With HSE, we obtain for Al-site Bi in ordered In0.25Al0.75As (space group P-43m) (atomically ordered alloy) a zero phonon line (electron capture at charge +1) of 1.22 eV, a relaxation energy (electron capture at charge +1) of 0.15 eV, a mean phonon energy (electron capture at charge +1) of 32 meV, a lower bound on the Huang Rhys factor (electron capture at charge +1) of 4.6, a classical barrier to nonradiative capture (electron capture at charge +1) of 1.97 eV and an emission peak if radiative (electron capture at charge +1) of 1.07 eV.
Calculations on Cu substituting for Ge (CuGe) in ordered GeSe0.25S0.75 (space group P-1) (ordered alloy, Wyckoff position 2i with 2 S and 1 Se neighbors at an average distance of 2.48 Å) with DD-RSH-CAM (remark: this method missed its lab check on levels) yield a zero phonon line (electron capture at charge 0) of 1.26 eV, a relaxation energy (electron capture at charge 0) of 0.25 eV, a mean phonon energy (electron capture at charge 0) of 20 meV, a lower bound on the Huang Rhys factor (electron capture at charge 0) of 12.2, a classical barrier to nonradiative capture (electron capture at charge 0) of 1.03 eV and an emission peak if radiative (electron capture at charge 0) of 1.01 eV.
Calculations on the Ta interstitial (Ta(i)) in 2H-MoTe2 (space group P6_3/mmc) with DD-RSH-CAM (remark: a lower state may be missing; not converged with the cell's size; this method missed its lab check on levels) yield a zero phonon line (hole capture at charge -1) of 0.69 eV, a relaxation energy (hole capture at charge -1) of 0.06 eV, an emission peak if radiative (hole capture at charge -1) of 0.63 eV and an emission width at 300 K (hole capture at charge -1) of 0.13 eV.
Calculations on B substituting for Si (BSi) in 4H-CSi (space group P6_3mc) (lattice site of multiplicity 2 and Wyckoff letter b, bonded to 4 C, bond lengths averaging 1.89 Å) with HSE (remark: not checked against measurements) yield a zero phonon line (electron capture at charge 0) of 2.88 eV, a relaxation energy (electron capture at charge 0) of 0.98 eV, a mean phonon energy (electron capture at charge 0) of 62 meV, a lower bound on the Huang Rhys factor (electron capture at charge 0) of 16.0, a classical barrier to nonradiative capture (electron capture at charge 0) of 0.91 eV and an emission peak if radiative (electron capture at charge 0) of 1.89 eV.
With HSE, we obtain for Bi substituting for Mg (BiMg) in ordered Mg0.25Zn0.75Se (space group P-43m) (alloy with an ordered atomic arrangement) a zero phonon line (hole capture at charge 0) of 2.30 eV, a relaxation energy (hole capture at charge 0) of 0.78 eV, a mean phonon energy (hole capture at charge 0) of 13 meV, a lower bound on the Huang Rhys factor (hole capture at charge 0) of 58.8, a classical barrier to nonradiative capture (hole capture at charge 0) of 0.73 eV and an emission peak if radiative (hole capture at charge 0) of 1.51 eV.
Calculations on Nb substituting for Al (NbAl) in ordered Ga0.25Al0.75P (space group P-43m) (alloy with an ordered atomic arrangement) with HSE yield a zero phonon line (electron capture at charge +1) of 1.37 eV, a relaxation energy (electron capture at charge +1) of 0.17 eV, a mean phonon energy (electron capture at charge +1) of 45 meV, a lower bound on the Huang Rhys factor (electron capture at charge +1) of 3.7, a classical barrier to nonradiative capture (electron capture at charge +1) of 2.18 eV and an emission peak if radiative (electron capture at charge +1) of 1.20 eV.
With HSE, we obtain for vanadium substituting for Ti in rhombohedral BaO3Ti (remark: this method missed its lab check on levels) a zero phonon line (hole capture at charge 0) of 2.27 eV, a relaxation energy (hole capture at charge 0) of 1.24 eV, a mean phonon energy (hole capture at charge 0) of 70 meV, a lower bound on the Huang Rhys factor (hole capture at charge 0) of 17.6, a classical barrier to nonradiative capture (hole capture at charge 0) of 0.21 eV and an emission peak if radiative (hole capture at charge 0) of 1.03 eV.
Calculations on interstitial Zn in Al2SbAs (space group P-4m2) (an ordered alloy) with HSE (remark: a lower state may be missing; this method missed its lab check on levels) yield a zero phonon line (hole capture at charge 0) of 0.88 eV, a relaxation energy (hole capture at charge 0) of 0.08 eV, an emission peak if radiative (hole capture at charge 0) of 0.80 eV and an emission width at 300 K (hole capture at charge 0) of 0.15 eV.
With r2SCAN+rVV10 with HSE06 band edges, we obtain for interstitial W in stibnite Sb2S3 (space group Pnma) (remark: a lower state may be missing) a zero phonon line (electron capture at charge +5) of 0.95 eV.
With r2SCAN+rVV10 with HSE06 band edges, we obtain for the C interstitial (C(i)) in Bi3SbTe6 (space group R-3m) (alloy with an ordered atomic arrangement) (remark: a lower state may be missing; this method missed its lab check on levels) a zero phonon line (hole capture at charge -1) of 0.44 eV, a relaxation energy (hole capture at charge -1) of 0.14 eV, a mean phonon energy (hole capture at charge -1) of 27 meV, a classical barrier to nonradiative capture (hole capture at charge -1) of 0.15 eV and an emission width at 300 K (hole capture at charge -1) of 0.21 eV.
Calculations on the C interstitial (C(i)) in ordered Ga0.875Al0.125As (space group F-43m) (alloy with an ordered atomic arrangement) with HSE (remark: a lower state may be missing; this method missed its lab check on levels) yield a zero phonon line (hole capture at charge -1) of 1.01 eV, a relaxation energy (hole capture at charge -1) of 0.38 eV, a mean phonon energy (hole capture at charge -1) of 38 meV, a lower bound on the Huang Rhys factor (hole capture at charge -1) of 10.1, a classical barrier to nonradiative capture (hole capture at charge -1) of 0.26 eV and an emission peak if radiative (hole capture at charge -1) of 0.63 eV.
Calculations on Ce substituting for B (CeB) in BN (space group F-43m) with r2SCAN with HSE06 band edges (remark: not converged with the cell's size; not checked against measurements) yield a zero phonon line (hole capture at charge 0) of 3.91 eV, a relaxation energy (hole capture at charge 0) of 0.39 eV, a mean phonon energy (hole capture at charge 0) of 138 meV, a lower bound on the Huang Rhys factor (hole capture at charge 0) of 2.8, a classical barrier to nonradiative capture (hole capture at charge 0) of 7.88 eV and an emission width at 300 K (hole capture at charge 0) of 0.55 eV.
With HSE, we obtain for Pd substituting for Ta (PdTa) in B-O5Ta2 (space group C2/c) a zero phonon line (hole capture at charge -2) of 2.52 eV, a relaxation energy (hole capture at charge -2) of 1.12 eV, a mean phonon energy (hole capture at charge -2) of 75 meV, a lower bound on the Huang Rhys factor (hole capture at charge -2) of 14.9, a classical barrier to nonradiative capture (hole capture at charge -2) of 0.44 eV and an emission peak if radiative (hole capture at charge -2) of 1.40 eV.
Calculations on Rh substituting for W (RhW) in O3W (space group P2_1/c) with HSE (remark: a charge may not be stable) yield a zero phonon line (hole capture at charge -2) of 1.74 eV, a relaxation energy (hole capture at charge -2) of 0.77 eV, a mean phonon energy (hole capture at charge -2) of 83 meV, a lower bound on the Huang Rhys factor (hole capture at charge -2) of 9.3, a classical barrier to nonradiative capture (hole capture at charge -2) of 0.30 eV and an emission peak if radiative (hole capture at charge -2) of 0.97 eV.
With r2SCAN+rVV10 with HSE06 band edges, we obtain for Co substituting for Mg (CoMg) in ordered Mg0.75Cd0.25Te (space group P-43m) (alloy with an ordered atomic arrangement) (remark: this method missed its lab check on levels) a zero phonon line (hole capture at charge -1) of 2.16 eV, a relaxation energy (hole capture at charge -1) of 0.19 eV, a mean phonon energy (hole capture at charge -1) of 23 meV, a lower bound on the Huang Rhys factor (hole capture at charge -1) of 8.4, a classical barrier to nonradiative capture (hole capture at charge -1) of 4.99 eV and an emission width at 300 K (hole capture at charge -1) of 0.24 eV.
Calculations on interstitial Pt in In4AsP3 (space group P-43m) (an ordered alloy) with r2SCAN+rVV10 with HSE06 band edges (remark: a lower state may be missing) yield a zero phonon line (electron capture at charge +1) of 0.79 eV, a relaxation energy (electron capture at charge +1) of 0.18 eV, a mean phonon energy (electron capture at charge +1) of 27 meV, a lower bound on the Huang Rhys factor (electron capture at charge +1) of 6.5, a classical barrier to nonradiative capture (electron capture at charge +1) of 0.54 eV and an emission width at 300 K (electron capture at charge +1) of 0.23 eV.